Calculated properties

clean amorphous HfO2 surface, etch step SOCl2(g) → Cl (on 1 Hf) + SOCl (on 1 Hf and 1 O), with the surface's O-Hf formed, and Hf-O parted (SOCl2 breaking its S-Cl bond), A = 1.19 nm² per surface cell
functional: transition-state theory on rev-vdW-DF2//r2SCAN+rVV10
remark: not checked against measurements; one patch of a glass that a learned potential made
log10 of the rate of crossing the barrier in s⁻¹ (from the gas at 1 Torr, per free site, 600 °C): 4.4
log10 of the rate constant of crossing the barrier in s⁻¹ (from the adsorbed state, 25 °C): 5.8
log10 of the rate constant of crossing the barrier in s⁻¹ (from the adsorbed state, 250 °C): 8.4
log10 of the rate constant of crossing the barrier in s⁻¹ (from the adsorbed state, 600 °C): 9.9

Eu-substituted Pbca HfO2 (antipolar orthorhombic), Eu/(all cations) = 18.8%, compensating O vacancy site fraction = 4.69%, zero pressure, one Hf26Eu6O61 SQS
functional: DFT (r2SCAN)
remark: not checked against measurements; a more distorted form of the stress-free antipolar phase is lower
shortest edge of the pseudocubic cell: 5.117 Å
middle edge of the pseudocubic cell: 5.159 Å
longest edge of the pseudocubic cell: 5.258 Å

Zr segregated at the Σ7 (321)[-111] symmetric tilt grain boundary in fcc Cu, 1 solute atom per 0.96 nm²
functional: DFT (r2SCAN)
remark: not checked against measurements
free-surface segregation energy from a substitutional site in bulk Cu (negative if bound) (solute at its most stable site on either fracture surface): -0.47 eV

SiMe3Cl adsorbed on GaN(0001), with three F for every four top Ga atoms, coverage 0.95 per nm², reacted: split into SiC3H9 (on F) and Cl (on Ga), 1 Si-Cl bond opened
functional: RPBE-D3//r2SCAN+rVV10
remark: not checked against measurements; the slab has an unscreened polarization field; other products may be lower
reactive adsorption energy from the gas (negative if exothermic): -1.66 eV

amorphous Ga-Zn oxide (Ga:Zn = 1:1), Ga atom (neighbours O at 1.84, 1.85 and 1.93 Å; H at 1.71 Å; nearest metal Ga at 2.86 Å; 1.71 Å from the defect) at an O vacancy holding two H (charge +2; as one H on metal and a hydroxyl; the missing O was bonded to 2 Ga and 1 Zn; nearest metals Ga at 1.9 Å, Ga at 1.9 Å, Ga at 3.5 Å, Zn at 3.8 Å and Ga at 3.8 Å)
functional: DFT (r2SCAN)
remark: not checked against measurements; a learned potential made the glass; includes a lasting rearrangement of the glass; without the cell's charged background, about 0.2 eV higher per unit of positive charge; with the core hole its sign may differ
initial-state Ga 1s binding-energy shift (relative to its element's mean in the defect-free film): 0.88 eV
initial-state Ga 1s binding-energy shift (relative to the same atom without the defect): 0.67 eV

In-Ga-Zn oxide (amorphous, 4:1:1 metal atomic ratio), In atom (bonded to 6 O; 2.79 Å from the defect) at interstitial H (charge +1; as a hydroxyl; nearest metals Ga at 2.7 Å, Ga at 2.7 Å, In at 2.8 Å, In at 2.8 Å and In at 3.0 Å)
functional: DFT (r2SCAN)
remark: such values missed their lab check, which had only other elements; a learned potential made the glass
quadrupole coupling C_Q of ¹¹⁵In: 237 MHz
field-gradient asymmetry η: 0.53

tetragonal ordered In0.5Al0.5P [P-4m2], Zn substitutional on Al (Zn_Al), chemical potentials referenced to the elemental phases
functional: hybrid DFT (HSE06)
remark: not checked against measurements
formation energy with Fermi level in mid gap: 0.86 eV
most stable charge with Fermi level in mid gap: -1 e
formation energy with Fermi level at valence band top (charge 0): 1.80 eV
formation energy with Fermi level at valence band top (charge -1): 2.00 eV

bare hexagonal La2O3(0001), reaction MoO2Cl2 → MoO2Cl* + Cl* (dissociative adsorption), 1.20 nm² cell
functional: r2SCAN+rVV10
remark: this method missed its lab check on barriers; a higher saddle may lie on the way; a lower path may exist; the saddle covers only a later part of the step; the saddle covers only part of the step
reverse barrier: 1.08 eV

aqueous-phase Ge–Ge cleavage reaction of Ge(GeH3)(OH)2-GeH3 (a cluster model for Ge) with HF, reactants plus 2 explicit H2O, etchant conc. 1 M, direct non-adduct route
functional: r2SCAN-D4/SMD//B3LYP-D4
remark: this method missed its lab check; ωB97M-V's barriers for Ge and SiGe are far above those from measured etch rates
Gibbs energy barrier at 25 °C (largest rise from the reactants or any minimum reached first): 127.1 kJ/mol
log10 of the Eyring rate per bond in s⁻¹ (25 °C, 1 mol/L of etchant): -9.5

freestanding Hf0.5Zr0.5O2 membrane with (-111) faces and 6 cation layers, derived from the monoclinic P21/c polymorph, alternate Hf and Zr planes, no passivation, 1 Ba for Hf and 1 V_O per 44 Å² of cell area, dopants in the innermost layers
functional: one-shot HSE06 on r2SCAN+rVV10 orbitals and geometries
remark: not checked against measurements; the k-mesh can miss a band edge
ionisation energy (face with the higher vacuum level): 7.65 eV
ionisation energy (face with the lower vacuum level): 7.39 eV
electron affinity (face with the higher vacuum level): 2.74 eV
electron affinity (face with the lower vacuum level): 2.49 eV
theoretical band gap (counting any surface states): 4.91 eV

MoO2F2* → MoOF2* + O* on Mo(110) precovered with 10.7 O/nm², lateral cell area: 1.12 nm²
functional: harmonic transition-state theory on RPBE//rev-vdW-DF2
remark: the layer has a lower arrangement that the search missed; the barrier may be far too high, as the path may not begin at the reactant's lowest pose; the layer rearranges into a higher form than its reference, and a lower one may exist
log10 of the reaction probability per collision from the gas (300 °C, if the layer doesn't block it): -9.2

a-In-Ga-O (cation ratio In:Ga = 1:5), O atom (bonded to 3 Ga at 1.87 to 1.98 Å), no defects, quench #5
functional: LAK on r2SCAN geometries
remark: such values missed their lab check; a learned potential made the glass
quadrupole coupling C_Q of ¹⁷O: 6.28 MHz

In-Ga-Zn oxide (amorphous, 1:4:1 metal atomic ratio), In atom (bonded to 5 O; 3.49 Å from the defect) at interstitial H (charge -1; as H on metal; nearest metals Zn at 1.7 Å, Zn at 1.7 Å, Ga at 2.6 Å, Ga at 3.1 Å and In at 3.3 Å)
functional: DFT (r2SCAN)
remark: such values missed their lab check, which had only other elements; a learned potential made the glass; usually not the lowest form at this charge
quadrupole coupling C_Q of ¹¹⁵In: 376 MHz
field-gradient asymmetry η: 0.41

atomic Zn on a single PtS2 sheet (1T polytype, isolated adatom)
functional: transition-state theory on PBEsol with r2SCAN+rVV10's prefactor
remark: the same calculation in r2SCAN+rVV10 missed its lab check on barriers
rate per path of hopping in the easiest direction (25 °C): 7.2e+09 s⁻¹
rate per path of hopping in the easiest direction (100 °C): 3e+10 s⁻¹
rate per path of hopping in the easiest direction (250 °C): 1.5e+11 s⁻¹
rate per path of hopping in the easiest direction (400 °C): 3.7e+11 s⁻¹

AlN, vacancy–Be complex (v_N–Be_Al), total spin moment of 1 μB in the +1 charge state and 0 μB in the 0 charge state
functional: DD-r2SCAN
remark: such values missed their lab check
emission width at 0 K (electron capture at charge +1): 0.58 eV
emission width at 0 K (hole capture at charge 0): 0.57 eV

reaction SiH3Cl* → SiH3* + Cl* on Si-terminated IrSi(011) (axes b < a < c) precovered with 4.4 PF3 per nm², lateral cell area: 1.57 nm²
functional: RPBE//rev-vdW-DF2
remark: not checked against measurements; an adsorbed state may be short-lived
reaction energy (each species adsorbed separately): 0.30 eV

4H-SiC [P63mc], B on C's site next to Ge on Si's site, 4H polytype, charge -1, on the C site with 4 Si at 1.89 Å and the Si site with 4 C at 1.89 to 1.90 Å, atom: Ge with 1 B at 1.95 Å and 3 C at 1.97 to 1.98 Å, part of the defect
functional: HSE06 ΔSCF on r2SCAN geometries
remark: such values missed their lab check
core-level Ge 2p binding-energy shift (relative to Ge on Si's site at charge 0): -1.09 eV

clean (010) face of orthorhombic NiSi (Pnma, shortest axis b), Si atom (bonded to 3 H and N, and to 2 Ni of the surface) of intact adsorbed SiH3(NEt2), areal coverage of 0.89 per square nanometer
functional: r2SCAN+rVV10
remark: the thin slab distorts; the surface is metastable, as it has a lower form
shortest bond length Si-H: 1.48 Å
longest bond length Si-H: 1.71 Å
bond length Si-N: 1.87 Å
shortest bond length Si-Ni (to the surface): 2.21 Å
longest bond length Si-Ni (to the surface): 2.26 Å
height above the adsorbate-free surface's top heavy atom: 2.0 Å

Al-As bond breaking by H2O in the water-solvated Al(OH)2(H2O)-AsH2 cluster model of AlAs, hydrolyzed in pure water, 3 more waters included explicitly
functional: r2SCAN-D4/SMD//B3LYP-D4
remark: this method missed its lab check; in ωB97M-V/SMD it lies below a neighboring minimum, so is no barrier from that side; includes the metal's uptake of water; the metal may hold too few waters
Gibbs energy of the second transition state relative to the separated reactants (H transfer, 25 °C): -17.7 kJ/mol

O vacancy with 2 neighboring O replaced by 2 N, near the a-SiO2/a-InGaZnO4 interface, depth in a-InGaZnO4 = 3.3 Å, relative to interface 1
functional: DFT (r2SCAN)
remark: one site in one model; includes a wider rearrangement of the stack; a lower structure may be missing; an unsure charge correction; not checked against measurements
passivation reaction energy (negative if exothermic) exchanging atoms with N2 molecules and O2 molecules (Fermi level at mid-gap of amorphous InGaZnO4): 6.03 eV

amorphous In-Ga-Zn oxide (In:Ga:Zn = 3:1:2), In atom (bonded to 6 O; 3.77 Å from the defect) at an O vacancy holding one H (charge -1; as H on metal; the missing O was bonded to 1 In and 2 Zn; nearest metals Zn at 1.8 Å, Zn at 2.0 Å, In at 2.1 Å, In at 3.3 Å and Ga at 3.4 Å)
functional: DFT (r2SCAN)
remark: such values missed their lab check, which had only other elements; a learned potential made the glass; it may ionize in a larger cell; metals trap two of the electrons, and in HSE06 such forms are almost never as stable as charge +1
quadrupole coupling C_Q of ¹¹⁵In: 224 MHz
field-gradient asymmetry η: 0.58

bond scission in Co(CH2CHCH2)(CO)3* to give Co(CH2CHCH2)(CO)2* and CO* on Si-terminated CoSi2(111) with a pre-existing H adlayer of 8.1 atoms per nm², lateral cell area: 1.49 nm²
functional: harmonic transition-state theory on r2SCAN+rVV10//rev-vdW-DF2
remark: the same calculation in rev-vdW-DF2 missed its lab check on clean surfaces' barriers; the layer has a lower arrangement that the search missed; may be too fast, as any rise to the separated fragments isn't counted
log10 of the forward rate constant in s⁻¹ (200 °C): 10.4
log10 of the forward rate constant in s⁻¹ (300 °C): 10.8
log10 of the forward rate constant in s⁻¹ (400 °C): 11.1

α-Al2O3 [R-3c], Ni on Al's site, net spin 1 μB at charge 0 and 2 μB at charge -1
functional: HISS
remark: such values missed their lab check
vertical emission energy if radiative (electron capture at charge 0): 5.48 eV
vertical photoionization energy (electron release from charge -1): 8.39 eV
vertical emission energy if radiative (hole capture at charge -1): 1.06 eV
vertical photoionization energy (hole release from charge 0): 3.97 eV

decomposition of surface-bound PF2O to surface-bound PFO and fluorine adatom on Co(0001)
functional: RPBE//rev-vdW-DF2
activation barrier from the adsorbed reactant: 1.05 eV